| Formula | System | Functional | Remark | log10 of the first-order rate constant for reaction of the adsorbed species, in s⁻¹, at 250 °C |
|---|---|---|---|---|
| non-crystalline HfO$_{2}$ (OH coverage 6.7 nm⁻²) carrying the Mo(cht)(CO)$_{2}$* fragment of Mo(cht)(CO)$_{3}$ → Mo(cht)(CO)$_{2}$* + CO | reaction Mo(cht)(CO)2* + H2 → MoH(CO)2(cht·H)*, 1.19 nm² supercell, gas pressure 10 Pa | transition-state theory on HSE06-D3(BJ)//r²SCAN+rVV10 | not checked against measurements; a barrierless path may exist; a lower path may exist; one patch of a glass that a learned potential made; the precursor's own reaction is doubtful; the reference surface relaxed to a lower form; the saddle may be that of another motion; the surface rearranged as it relaxed | -1.9 |
| clean copper (111) surface | reaction [C2H5O]* + HfCl4 → Cl* + [C2H5O]HfCl3 at a full inhibitor layer of ethanol (bound by EtOH → C2H5O* + ½ H2; 4.7 per nm²), 1.48 nm² supercell, gas pressure 10 Pa | transition-state theory on rev-vdW-DF2//r²SCAN+rVV10 | not checked against measurements; a lower path may exist; from a constrained structure, not a true saddle; the top may be a constrained point on the way into the layer; with estimated vibrations | 9.0 |
| bare W(110) | reaction Hf(NMe2)4 → Hf(NMe2)3* + NMe2* (Hf(NMe2)4 = tetrakis(dimethylamido)hafnium) at a full inhibitor layer of CF3C2H4SH (bound by CF3C2H4SH → C3H4SF3* + ½ H2; 6.1 per nm²), less one molecule per cell,, 1.48 nm² cell, gas at 10 Pa | transition-state theory on optB88-vdW//r²SCAN+rVV10 | not checked against measurements; a surface atom is drawn up, over an unknown barrier; from a constrained structure, not a true saddle; the reference layer relaxed to a lower form; with estimated vibrations | -38.6 |